First-principles data

r²SCAN+rVV10 predicts that Co(Ir) (site 1 of 3) in La2TiIr4Ge3 (lanthanum titanium iridium germanide) [C222] (substituted fraction x = 1/12) has a density of electronic states g(E) within roughly 0.4 eV on either side of the Fermi level of 0.640 states/eV per atom.